Simulation summary

DFT (r2SCAN) predicts that Ba3 Ge2 N6 Na4 (C2/m) has a calculated energy band gap of 1.57 eV.
r2SCAN+rVV10 gives cesium monoantimonide (CsSb) (Pnma) a formation energy of -0.58 eV atom⁻¹.
r2SCAN+rVV10 predicts that CsRbPb2 (I41/acd) (temperature: 300) has a κL along the highest-κ direction at 300 K (r2SCAN, BTE) of 0.24 W/mK, a mean κ_lat at 300 K with no phonon–isotope scattering (r2SCAN phonon BTE) of 0.21 W/mK, a four-phonon (4ph) share of scattering among the phonons responsible for heat transport at 300 K from the Peierls–Boltzmann equation in r2SCAN of 11.6 %, a thermal-conductivity-weighted median phonon mean free path at 300 K from r2SCAN BTE calculations of 18.3 nm, a κL along a at 300 K (BTE, r2SCAN) of 0.20 W/mK and a κph(300 K) parallel to b from the Peierls–Boltzmann equation at the r²SCAN level of 0.20 W/mK.
hybrid DFT (HSE06) gives Ba3PbRuO6 (R-3c) a calculated minimum vertical gap between the valence and conduction bands of 1.70 eV.
DFT (r2SCAN) gives the (310) face of hafnium germanate (HfGeO₄) (I4₁/amd) a surface formation energy of 1.25 J/m².
r2SCAN+U predicts that Cr1 Fe1 O3 (R3̄) has a magnetic moment of 0.40 Bohr magnetons per atom.
DFT (r2SCAN) predicts that Ru3 Sc1 Ti2 (101̄4) (P3̄m1) has a work function Φ of 3.72 eV.
r2SCAN+U gives O4 Ta1 V1 (P4₂) a mass per unit volume of 7.37 g cm⁻³ and a signed distance to the hull of all other phases (positive above) of -42 meV/atom.
DFT (r2SCAN) gives the (112) surface of CrNi (P4/mmm) a surface formation energy of 2.52 J/m².
phonons alone in r2SCAN, at 300 K predicts that Ba1 Cu1 Pd1 (P6̄m2) (spin-orbit: if heavy) (remark: relaxed again to a volume 9% larger than its try's) has a phonon contribution to the electrical resistivity at 300 K at the r2SCAN level, with any spin-orbit coupling (SOC) correction included of 11.86 μΩ cm and an electron λ_mfp (300 K, r2SCAN, any SOC correction applied) of 16.7 nm.
DFT (r2SCAN) gives Au4 Hf1 Lu1 (210) (P4/mmm) a work function Φ of 4.01 eV.
Meep, on r2SCAN gives La5 O12 Sn2 (C2/m) an extinction ratio of the wire-grid polariser at a wavelength of 365 nm of 0.0 dB and a 365 nm transmittance as a wire-grid polarizer of 96 %.
r2SCAN+rVV10 gives Al2 Be3 Ge1 Se4 (201̄) (C2) an E_vac − E_VBM of 5.51 eV.
DFT (r2SCAN) predicts that Mg3 N20 Sc1 Ti15 (R3m) has an average interband ε2 from 800 to 2500 nm of 6.8, an average 700–1350 nm optical absorption per particle volume for a small spherical nanoparticle in water of 19.5 μm² per μm³ and an average 400–700 nm optical absorption per particle volume for a small spherical nanoparticle in water of 12.1 μm² per μm³.
r2SCAN+rVV10 gives CsCuAl2Te4 (Ama2) a bulk modulus B of 20 GPa.
r2SCAN+rVV10 gives beryllium phosphide (Be₃P₂) (Pmma) a modulus of rigidity (G) of 77 GPa and a Young's modulus E of 184 GPa.